Crystal & Theory & Remark & Result \\
\hline
Ir diffusion along the Σ5 (310)[001] symmetric tilt grain boundary in fcc Rh & GGA-PBEsol & the same calculation in r2SCAN missed its lab check & activation energy for diffusion along [001] (including any defect formation energy) 1.62 eV \\
boundary diffusion of Ti in hcp Ru along the (11-23)[1-100] symmetric tilt boundary & r²SCAN & this method missed its lab check & activation energy for diffusion along [1-100] (including any defect formation energy) 2.66 eV \\
Cr migration in bulk Cu & GGA-PBEsol & the same calculation in r2SCAN missed its lab check & E$_a$ (diffusion, incl. any defect formation) 2.03 eV \\
Ge diffusion along the Σ5 (310)[001] symmetric tilt grain boundary in bcc Mo & RPBE & the same calculation in r2SCAN missed its lab check & activation energy for diffusion along [001] (including any defect formation energy) 2.14 eV; activation energy for diffusion along [1-30] (including any defect formation energy) 2.14 eV; change in diffusion activation energy from bulk to boundary (direction of lowest activation energy) -1.62 eV; Q$_{gb}$,min − Q$_{bulk}$ + E$_{seg}$ -2.18 eV \\